Computed values

According to RPBE//r2SCAN+rVV10, the reaction La* + 3 Cl* + 2 CH3SH(g) → La vacancy + LaCl(SCH3)2(g) + 2 HCl(g) at a top La atom (originally bonded to 8 Cl) on LaCl$_{3}$ (10$\bar{1}$0) (1.96 nm² cell) (remark: r2SCAN+rVV10 missed its lab check on which materials etch) has an overall reaction energy per removed atom of 3.99 eV.
According to HSE06-D3(BJ)//r2SCAN+rVV10, the etch reaction SrF2(s) + NH3(g) → SrF2(NH3)(g) of SrF$_{2}$ bulk (Fm-3m) (remark: only r2SCAN+rVV10 has a lab check's verdict) has an overall reaction energy per removed atom of 3.74 eV.
At the rev-vdW-DF2//r2SCAN+rVV10 level, the reaction Co* + 2 F* + 2 HCl(g) → Co vacancy + CoCl2(g) + 2 HF(g) at a top Co atom (originally bonded to 5 F) on CoF2(110) (1.25 nm² cell) (remark: r2SCAN+rVV10 missed its lab check on which materials etch; its electronic state is in doubt) shows an overall reaction energy per removed atom of 2.29 eV.
At the RPBE//r2SCAN+rVV10 level, the reaction Hf* + 4 F* + 4 C2H6(g) → Hf vacancy + Hf(C2H5)4(g) + 4 HF(g) at a top Hf atom (originally bonded to 6 F) on HfF$_{4}$ ($\bar{1}$11) (1.78 nm² cell) (remark: r2SCAN+rVV10 missed its lab check on which materials etch) shows an overall reaction energy per removed atom of 11.30 eV.